First-principles data

Sb4SeTe5 in C2/m, (010) surface plane, 4.2 Å slab
functional: PET-OMAD-S (machine-learned potential)
specific surface energy: 0.24 J/m²

wurtzite HgS in P63mc, (11-20) surface, 6.2 Å film
functional: PBEsol
remark: doubtful: the cells may differ in a second way, such as a distortion that only some of them made, so their differences needn't come from the stated change
specific surface energy: 0.21 J/m²

PtCuO2 in Pmna, (110) surface plane, 6.6 Å slab
functional: PBE
remark: doubtful: it includes the strain energy of another functional's geometry
specific surface energy: 1.14 J/m²

tetragonal lanthanum dicarbide, (110) surface plane, 5.5 Å slab
functional: r2SCAN
remark: doubtful: it includes the strain energy of another functional's geometry
specific surface energy: 0.64 J/m²

Pb2SeTe in R-3m, (11-20) surface plane, 4.5 Å slab
functional: RPBE
remark: doubtful: it includes the strain energy of another functional's geometry
specific surface energy: 0.14 J/m²

CdGa4As4S in R3m, (11-20) surface plane, 4.0 Å slab
functional: PBEsol
specific surface energy: 0.51 J/m²

Sn2SiC in R3m, (11-20) surface plane, 3.8 Å slab
functional: r2SCAN
specific surface energy: 0.57 J/m²

TiTaSi4 in Amm2, (010) surface plane, 3.5 Å slab
functional: r2SCAN+SOC
remark: doubtful: it includes the strain energy of another functional's geometry
specific surface energy: 2.10 J/m²

Co4SiGe3 in Cm, (010) surface plane, 9.1 Å slab
functional: r2SCAN
remark: doubtful: it includes the strain energy of another functional's geometry
specific surface energy: 1.88 J/m²

dhcp palladium, (10-10) surface plane, 9.5 Å slab
functional: MACE-MPA-0 (machine-learned potential)
specific surface energy: 1.39 J/m²
expt.: Pd (fcc, Fm-3m): mean surface energy 2.1 J/m²

LiNiO6I in P312, (11-20) surface, 5.0 Å film
functional: PET-MAD-S 1.6 (machine-learned potential)
specific surface energy: 1.45 J/m²

Al2PAs in R3m, (11-20) surface plane, 4.0 Å slab
functional: PBE
specific surface energy: 0.62 J/m²

MnCo in P-6m2, (11-20) surface plane, 3.7 Å slab
functional: WC
remark: doubtful
specific surface energy: 4.03 J/m²

Cs2PtH3F3 in Fmm2, (110) surface, 9.3 Å film
functional: PBEsol
specific surface energy: 0.15 J/m²

TiNbO4 in P21/c, (001) surface plane, 10.2 Å slab
functional: PBE
specific surface energy: 1.01 J/m²

hcp yttrium in P63/mmc, (10-10) surface plane, 18.7 Å slab
functional: rVV10
remark: doubtful: it includes the strain energy of another functional's geometry
specific surface energy: 1.09 J/m²

ZrGeO4 in I41/a, (001) surface, 10.7 Å film
functional: optB88-vdW
remark: doubtful: it includes the strain energy of another functional's geometry
specific surface energy: 1.31 J/m²

AgTaS3 in Cmcm, (110) surface plane, 6.5 Å slab
functional: r2SCAN
specific surface energy: 0.81 J/m²

zirconium carbosulfide MAX phase in P63/mmc, (11-20) surface plane, 8.6 Å slab
functional: r2SCAN+rVV10
remark: doubtful: it includes the strain energy of another functional's geometry
specific surface energy: 2.59 J/m²

WMo in P21/m, (001) surface, 10.3 Å film
functional: PBEsol
specific surface energy: 3.69 J/m²

Hf2TiCN2 in Imm2, (010) surface plane, 4.5 Å slab
functional: PBE
specific surface energy: 1.58 J/m²

Ni2GeSi in Pmn21, (100) surface, 10.2 Å film
functional: SevenNet-l3i5 (machine-learned potential)
specific surface energy: 1.40 J/m²

SrSnP in P4/nmm, (110) surface plane, 9.2 Å slab
functional: MACE-MPA-0 (machine-learned potential)
specific surface energy: 0.38 J/m²

CdSnS3 in R-3, (11-20) surface plane, 6.6 Å slab
functional: MACE-MPA-0 (machine-learned potential)
specific surface energy: 0.20 J/m²